Simulation summary

At the PBEsol level, tetragonal CaRu2SiGe (space group I4mm, #107) shows a formation energy from the elements of -0.62 eV/atom.
At the r2SCAN level, hexagonal SrLiP (space group P-6m2, #187) shows a formation energy from the elements of -1.07 eV/atom.